Simulation summary

compound, space group, functional, remark, formation energy from the elements [eV atom⁻¹]
Ti2SiGeO8, I-4m2, r2SCAN, -, -2.77
CuAg₂SrF₈, I4̄, LDA, doubtful: it includes the strain energy of another functional's geometry, -2.08
Mn₆HgTe₇, I4̄m2, MS1, doubtful: it includes the strain energy of another functional's geometry, -0.36
InAgSTe, R3m, PBEsol, -, -0.21
CrLaH₆, R3̄m, TM, -, -0.26
In₄Pt, Im3̄m, TPSS, -, -0.04
ordered CaSe₀.₈Te₀.₂, I4/m, HSE06, -, -2.12
Ti₂HfS₂Se₄, P3m1, rev-vdW-DF2, -, -1.32
HgCa₂O₃, Immm, PBEsol, -, -2.14
Mg2Cd2S3Se, P4/mmm, r2SCAN, -, -1.12
GaAuSe₂, R3̄m, LDA, -, -0.20
ordered Ta₀.₅Nb₀.₅C, P3̄m1, PBEsol, -, -0.44